Computed values

Fe2Co3 (space group R-3m), (0001) facet, film thickness 12.1 Å
functional: PBEsol
density of states within about 0.2 eV of the Fermi level: 0.870 states/eV per atom
spin polarisation near the Fermi level: -67.70 %
largest spin moment on one atom: 2.655 μB
orbital moment of the most magnetic element: 0.050 μB

KRbCd2F6 (space group Fm-3m)
functional: AM05
volume: 17.5 Å³ per atom

chalcopyrite CdGeAs2 (space group I-42d), Mo substituting for Cd, 1 in 8
functional: PBEsol
substitution energy: 1.97 eV

Mo5B2P (space group I4/mcm)
functional: PBEsol
volume: 12.2 Å³ per atom

Pd4Te (space group Fdd2), (1 0 0) facet, film thickness 9.6 Å
functional: mBEEF
calculated band gap: 0.00 eV

Nb6Mo5Pt (space group C2/m), neutral molybdenum-on-niobium antisite (MoNb) (next to 6 Mo, 6 Nb and 2 Pt), supercell of 24 atoms
functional: r2SCAN+SOC
density of states within about 0.4 eV of the Fermi level: 0.582 states/eV per atom

IrAu2Zn5 (space group I4/mmm), (1 0 0) facet, film thickness 4.0 Å
functional: r2SCAN
mean distance to the nearest neighbour: 2.572 Å
shortest distance between two atoms: 2.450 Å

Sc6Si2C (space group Fm-3m), (1 1 1) facet, film thickness 10.0 Å
functional: r2SCAN
work function: 3.70 eV

Ti4RhCo (space group P4/mmm)
functional: HSE06
density of states within about 0.4 eV of the Fermi level: 0.487 states/eV per atom
spin polarisation near the Fermi level: 9.10 %

Cd7HgS2Se6 (space group P3m1), neutral missing sulfur atom (VS) (next to 4 Cd), supercell size: 32 atoms, reference: pure elements
functional: r2SCAN
defect formation energy: 3.24 eV

Sr2Nb2O7 (space group C2/m), (1 1 0) facet, film thickness 16.9 Å
functional: r2SCAN+D3(BJ)
electron affinity: 2.08 eV

CaMg2P2O8 (space group P-3), (10-11) facet, film thickness 7.7 Å
functional: HSE06
electron affinity: 1.62 eV

SnO (space group Pca2_1), 2D slab, N = 2 layers
functional: HSE06
electron affinity: 2.70 eV
measured: SnO (P4/nmm): electron affinity 3.8 eV (printed film about 4 nm thick, UPS)

Hf3Pd5 (space group P4/mmm)
functional: MS0
density of states within about 0.4 eV of the Fermi level: 0.498 states/eV per atom

InGa5TeSe5, neutral missing selenium atom (VSe) (site 1 of 5) in a sheet, supercell size: 36 atoms, reference: pure elements
functional: r2SCAN+rVV10
defect formation energy: 2.79 eV

SnS (space group P2_12_12_1), (0 0 1) facet, film thickness 8.3 Å
functional: WC
remark: doubtful: it includes the strain energy of another functional's geometry
surface energy: 0.35 J/m²

Mn3Pt12Sn (space group P4/mmm), neutral missing platinum atom (VPt) (site 1 of 5), supercell of 32 atoms
functional: r2SCAN
density of states within about 0.4 eV of the Fermi level: 0.657 states/eV per atom
spin polarisation near the Fermi level: 11.55 %
net spin moment of the cell: 27.14 μB
largest spin moment on one atom: 4.063 μB

Pt5Ge2 (space group C2/c), (1 0 0) facet, film thickness 10.7 Å
functional: PBEsol
surface energy: 1.23 J/m²

Ta4Rh5In (space group P4/mmm), (1 0 1) facet, film thickness 8.5 Å
functional: r2SCAN+SOC
density of states within about 0.2 eV of the Fermi level: 0.780 states/eV per atom

Ni7As2Te (space group I4/mmm), (1 0 0) facet, film thickness 5.7 Å
functional: r2SCAN
density of states within about 0.2 eV of the Fermi level: 0.771 states/eV per atom

YPt2GaGe (space group P4/nmm)
functional: HSE06
density of states within about 0.2 eV of the Fermi level: 0.436 states/eV per atom

Zn6S5Se (space group Pm), neutral missing sulfur atom (VS) (site 4 of 5), supercell of 24 atoms
functional: HSE06
mean outward shift of the defect site's first shell of neighbours: -0.179 Å
largest shift of a host atom: 0.546 Å

In2GeSTe2 (space group P3m1), neutral missing tellurium atom (VTe) (next to 6 In), supercell of 24 atoms
functional: HSE06
density of states within about 0.4 eV of the Fermi level: 0.238 states/eV per atom

Zr4AlGe7 (space group C2), neutral aluminum-on-germanium antisite (AlGe) (site 5 of 5), supercell size: 48 atoms, reference: pure elements
functional: r2SCAN+SOC
remark: doubtful: it includes the strain energy of another functional's geometry
defect formation energy: 0.15 eV

SbAs2Se6 (space group C2/c), (1 1 0) facet, film thickness 15.8 Å
functional: PBEsol
mean distance to the nearest neighbour: 2.504 Å
distance between the film's outermost nuclei: 14.82 Å
shortest distance between two atoms: 2.362 Å

Sr4Mg3 (space group Cmmm), copper on the magnesium site (CuMg), site fraction 1/12
functional: r2SCAN
lattice constant a: 6.523 Å
lattice constant b: 11.73 Å
lattice constant c: 7.264 Å
change in volume per atom: -0.726 %

Ba4IrO6 (space group R-3c)
functional: EV93
largest spin moment on one atom: 0.598 μB

HfVS2Se2 (space group C2/m), 2D slab, 1L
functional: PBEsol
work function: 5.86 eV

YCo2Si2 (space group I4/mmm), (1 0 0) facet, film thickness 9.6 Å
functional: HISS
calculated band gap: 0.00 eV

ZrTeS2 (space group Pm)
functional: r2SCAN+D3(BJ)
energy of formation: -1.20 eV per atom

HPbOI (space group Pnma), (0 1 0) facet, film thickness 8.3 Å
functional: vdW-DF-C09
electron affinity: 2.46 eV

BaTiNiAs2 (space group I-4m2), (1 0 0) facet, film thickness 6.0 Å
functional: r2SCAN+rVV10
net moment: 0.19 μB per atom